DFT (r2SCAN) run on ScCoNiB₂ (space group I4̄m2, #119) finished: elastic constant (C11) = 388 GPa, elastic constant (C12) = 168 GPa, elastic constant (C13) = 125 GPa, elastic constant (C33) = 353 GPa, elastic constant (C44) = 168 GPa, elastic constant (C66) = 217 GPa
DFT (r2SCAN) run on FeB-type LaCu finished: elastic constant (C44) = 14.6 GPa, elastic constant (C55) = 6.2 GPa, elastic constant (C66) = 19.3 GPa
DFT (r2SCAN) run on NaSm₂IrO₆ (space group P2₁/c, #14) finished: elastic constant (C44) = 67.6 GPa, elastic constant (C55) = 46.2 GPa, elastic constant (C66) = 69.5 GPa, elastic constant (C15) = 2.9 GPa, elastic constant (C25) = -7.0 GPa, elastic constant (C35) = 6.2 GPa
DFT (r2SCAN) run on Ti₄C₃Sb (space group P6₃/mmc, #194) finished: elastic constant (C11) = 351 GPa, elastic constant (C12) = 124 GPa, elastic constant (C13) = 99.1 GPa, elastic constant (C33) = 342 GPa, elastic constant (C44) = 120 GPa
DFT (r2SCAN) run on Hg (space group Cmmm, #65) finished: elastic constant (C11) = 36.6 GPa, elastic constant (C12) = 30.0 GPa, elastic constant (C13) = 15.9 GPa, elastic constant (C22) = 38.1 GPa, elastic constant (C23) = 16.7 GPa, elastic constant (C33) = 68.4 GPa
DFT (r2SCAN) run on Sc₃Mn₂Ga₆ (space group Pnma, #62) finished: elastic constant (C44) = 61.5 GPa, elastic constant (C55) = 54.1 GPa, elastic constant (C66) = 65.4 GPa
r2SCAN+U run on Ca2FeAl2Si4BO16 (space group P-1) finished: elastic constant (C24) = 12.5 GPa, elastic constant (C25) = -5.0 GPa, elastic constant (C26) = 5.4 GPa, elastic constant (C34) = 6.2 GPa, elastic constant (C35) = 18.2 GPa, elastic constant (C36) = 4.7 GPa
DFT (r2SCAN) run on CuGaRhS₄ (space group P4₁22, #91) finished: elastic constant (C11) = 148 GPa, elastic constant (C12) = 83.1 GPa, elastic constant (C13) = 79.9 GPa, elastic constant (C33) = 148 GPa, elastic constant (C44) = 36.9 GPa, elastic constant (C66) = 31.7 GPa
DFT (r2SCAN) run on Er₃Ir₃Ga₈ (space group Immm, #71) finished: elastic constant (C11) = 200 GPa, elastic constant (C12) = 75.6 GPa, elastic constant (C13) = 75.9 GPa, elastic constant (C22) = 167 GPa, elastic constant (C23) = 80.9 GPa, elastic constant (C33) = 191 GPa
r2SCAN+rVV10 run on C₁₂H₈Cl₂CoN₄S₂ (space group P1̄, #2) finished: elastic constant (C45) = 3.4 GPa, elastic constant (C46) = -0.8 GPa, elastic constant (C56) = 0.1 GPa
DFT (r2SCAN) run on Fe₂Rh₃ (space group I4/mmm, #139) finished: elastic constant (C11) = 327 GPa, elastic constant (C12) = 166 GPa, elastic constant (C13) = 170 GPa, elastic constant (C33) = 304 GPa, elastic constant (C44) = 122 GPa, elastic constant (C66) = 121 GPa
DFT (r2SCAN) run on La₂AgIn₈ (space group P4/mmm, #123) finished: elastic constant (C11) = 96.0 GPa, elastic constant (C12) = 29.2 GPa, elastic constant (C13) = 39.5 GPa, elastic constant (C33) = 93.4 GPa, elastic constant (C44) = 25.2 GPa, elastic constant (C66) = 27.8 GPa
DFT (r2SCAN) run on LaRh₂Ge₂ (space group I4/mmm, #139) finished: elastic constant (C11) = 215 GPa, elastic constant (C12) = 94.2 GPa, elastic constant (C13) = 90.4 GPa, elastic constant (C33) = 157 GPa, elastic constant (C44) = 79.9 GPa, elastic constant (C66) = 96.4 GPa
r2SCAN+U run on SrCrF4 (space group I4/mcm) finished: elastic constant (C11) = 97.4 GPa, elastic constant (C12) = 52.2 GPa, elastic constant (C13) = 56.4 GPa, elastic constant (C33) = 133 GPa, elastic constant (C44) = 31.5 GPa, elastic constant (C66) = 33.7 GPa
DFT (r2SCAN) run on Ra₂ZnMoO₆ (space group Fm3̄m, #225) finished: elastic constant (C11) = 160 GPa, elastic constant (C12) = 120 GPa, elastic constant (C44) = 89.4 GPa
DFT (r2SCAN) run on Rb₃GaO₃ (space group C2/m, #12) finished: elastic constant (C11) = 79.4 GPa, elastic constant (C12) = 19.7 GPa, elastic constant (C13) = 44.3 GPa, elastic constant (C22) = 58.3 GPa, elastic constant (C23) = 23.1 GPa, elastic constant (C33) = 55.9 GPa
DFT (r2SCAN) run on Zr₂CoCu (space group P2₁/m, #11) finished: elastic constant (C46) = -2.5 GPa
r2SCAN+rVV10 run on C₆H₄BF₃N₂Se (space group P1̄, #2) finished: elastic constant (C24) = 2.5 GPa, elastic constant (C25) = -2.2 GPa, elastic constant (C26) = 2.3 GPa, elastic constant (C34) = -4.8 GPa, elastic constant (C35) = -1.0 GPa, elastic constant (C36) = -1.8 GPa
DFT (r2SCAN) run on Ti₄Ru₅Si (space group P4/mmm, #123) finished: elastic constant (C11) = 462 GPa, elastic constant (C12) = 125 GPa, elastic constant (C13) = 129 GPa, elastic constant (C33) = 480 GPa, elastic constant (C44) = 97.6 GPa, elastic constant (C66) = 105 GPa
r2SCAN+rVV10 run on CsAlCl4 (space group Pnma) finished: elastic constant (C11) = 20.7 GPa, elastic constant (C12) = 11.8 GPa, elastic constant (C13) = 9.2 GPa, elastic constant (C22) = 23.6 GPa, elastic constant (C23) = 7.4 GPa, elastic constant (C33) = 20.7 GPa
r2SCAN+U run on CaCu₃Fe₂Sb₂O₁₂ (space group Pn3̄, #201) finished: elastic constant (C11) = 356 GPa, elastic constant (C12) = 127 GPa, elastic constant (C44) = 95.2 GPa
r2SCAN+rVV10 run on C₈H₃Cl₂CuNO₄ (space group P2₁/c, #14) finished: elastic constant (C11) = 219 GPa, elastic constant (C12) = 6.4 GPa, elastic constant (C13) = 6.3 GPa, elastic constant (C22) = 26.8 GPa, elastic constant (C23) = 10.7 GPa, elastic constant (C33) = 18.3 GPa
DFT (r2SCAN) run on Sr₂Cu₄Al₅ (space group Fmmm, #69) finished: elastic constant (C44) = 51.3 GPa, elastic constant (C55) = 68.8 GPa, elastic constant (C66) = 43.1 GPa
DFT (r2SCAN) run on NbRhPd₂ (space group P4/mmm, #123) finished: elastic constant (C11) = 345 GPa, elastic constant (C12) = 201 GPa, elastic constant (C13) = 169 GPa, elastic constant (C33) = 344 GPa, elastic constant (C44) = 130 GPa, elastic constant (C66) = 149 GPa